DFT results

According to DFT (PBE), ordered Mg0.75Hg0.25O (space group P2/m, #10) has a mean distance d_avg of the 6 nearest atoms from the Hg site of 2.344 angstrom.
According to DFT (PBE), HgMn4O8 (space group C2/m, #12) has a mean distance d_avg of the 6 nearest atoms from the Hg site of 3.672 angstrom.
According to PBE+D3(BJ), ordered Mg0.5Hg0.5S5 (space group C2/m, #12) has a mean distance d_avg of the 6 nearest atoms from the Hg site of 2.822 angstrom.
According to DFT (PBEsol), Hg3Mg3S4Se2 (space group Cm, #8) has a mean distance d_avg of the 6 nearest atoms from the Hg site of 2.846 angstrom.
At the DFT (PBEsol) level, Hg8SSe3Te4 (space group C2/m, #12) shows a mean distance d_avg of the 6 nearest atoms from the Hg site of 2.910 angstrom.